| formula | space group | system | functional | remark | result | experimental value |
|---|---|---|---|---|---|---|
| Ge5Si | R3 | neutral Si-on-Ge antisite (site 5 of 6), 24-atom cell, Ge-rich | MACE-MPA-0 (machine-learned potential) | - | formation enthalpy 0.1 eV | - |
| silicon ditelluride (SiTe<sub>2</sub>) | - | sheet | optB86b-vdW | - | mean density of states in a window of roughly ±0.4 eV centred on E<sub>F</sub> 0.459 states/eV per atom | - |
| ordered Cs<sub>0.5</sub>Rb<sub>0.5</sub>H | R-3m, no. 166 | neutral rubidium-on-cesium antisite (Rb<sub>Cs</sub>), supercell size: 28 atoms | HSE06 | - | calculated largest gap near E<sub>F</sub> 3.542 eV; calculated E<sub>gap</sub> (HOMO-LUMO) 3.542 eV | - |
| NaCl-type barium oxide | - | (001) surface, 16.8 Å slab | HSE06@PBE | - | calculated direct band gap 3.435 eV | bulk BaO (NaCl type, Fm-3m): smallest direct gap 3.98 eV (single crystal, 2 K, direct gap at X point) |
| Ag<sub>3</sub>F<sub>8</sub>H<sub>4</sub>Li | R-3m, no. 166 | - | PBEsol | - | E<sub>f</sub> -1.5 eV atom⁻¹ | - |
| orthorhombic silver aluminate | - | - | HSE06@PBE | - | calculated direct band gap 2.584 eV | - |
| lead tin sulfide (PbSnS<sub>2</sub>) | Amm2, no. 38 | (010) surface, 4.1 Å slab | r2SCAN | - | electron affinity χ 3.6 eV | - |
| magnesite (MgCO3) | R-3c | - | PBEsol | - | calculated largest gap near E<sub>F</sub> 4.967 eV; calculated E<sub>gap</sub> (HOMO-LUMO) 4.967 eV | - |
| rutile germanium dioxide | - | neutral oxygen vacancy (V<sub>O</sub>), 48-atom supercell, Ge-rich conditions | PBE+D3(BJ) | doubtful: it includes the strain energy of another functional's geometry | formation enthalpy 2.0 eV | - |
| CN<sub>2</sub>Ta<sub>3</sub> | Amm2, no. 38 | (010) surface, 9.2 Å slab | PBEsol | - | work function Φ 4.5 eV | - |
| bismuth scandium iron oxide (Bi<sub>2</sub>ScFeO<sub>6</sub>) | R3, no. 146 | - | SevenNet-0 (machine-learned potential) | - | volume 13 A^3/atom | - |
| ordered Cd<sub>0.5</sub>Zn<sub>0.5</sub>Te | P3m1, no. 156 | (11-20) surface, 4.5 Å slab | PBE | - | mean NN distance 2.649 Å; slab thickness between the outermost nuclei 2.940 Å; shortest interatomic contact 2.600 Å | - |
| Hf2N2Se | P-3m1 | (10-11) surface, 11.2 Å film | r2SCAN | - | work function Φ 3.3 eV | - |
| BHf<sub>8</sub>N<sub>3</sub>O<sub>4</sub> | R-3m, no. 166 | - | PBEsol | doubtful: the cell and its end members may not have kept one structure | mixing energy relative to Hf<sub>2</sub>BO and Hf<sub>2</sub>NO in the R-3m structure -34.48 meV atom⁻¹ | - |
| As<sub>2</sub>In<sub>4</sub>NP | P1, no. 1 | - | PBE | - | lattice parameter along the a axis 4.128 Å; lattice parameter b 7.140 Å; c 7.175 Å | - |
| CaBi<sub>2</sub> intermetallic | Cmcm, no. 63 | (001) surface, 11.3 Å slab | PBEsol | - | work function Φ 3.8 eV | - |